First-principles data

R3m GeTe(11-20) on Fd-3m MgSc2S4(110) | r2SCAN+rVV10 with HSE06 band edges | ΔE_v (GeTe relative to MgSc2S4) 1.83 eV | ΔE_c (GeTe relative to MgSc2S4) -0.0709 eV
Fm-3m VN(100) on P-3m1 Ge2Sb2Te5(0001) | r2SCAN+rVV10 (remark: this method failed a lab check: work of separation) | separation work 0.507 J/m2
orthorhombic Ru2Si(001) contact on double perovskite Ca3WO6(001), fit 2 | r2SCAN+rVV10 with HSE06 band edges (remark: this method failed a lab check: a barrier's change between two metals on one substrate) | Schottky barrier height for electrons 0.693 eV | Schottky barrier height for holes 3.93 eV
Cu(111) on a LiTaO3(10−10) substrate | r2SCAN+rVV10 | interfacial separation 1.93 Å